Computed values

Compound; System; Functional; Remark; Result
the reaction Al(EtCp)I2* → Al(EtCp)I* + I* on Al-terminated Ni2Al3(10-11); -; harmonic transition-state theory on RPBE//rev-vdW-DF2; -; "log10 of the reverse rate constant in s⁻¹ at 300 °C, per site at unit coverages 7.9; reactive sticking coefficient at 300 °C (log10) 0.0"
O2* dissociation to 2 O* on Ir(211) + 1.6 MeCp/nm²; cell cross-section 1.82 nm^2; harmonic transition-state theory on optB88-vdW//rev-vdW-DF2; "the same calculation in rev-vdW-DF2 missed its lab check on clean surfaces' barriers; no saddle was found on the path"; log10 of the reverse rate constant in s⁻¹ at 300 °C, per site at unit coverages -9.7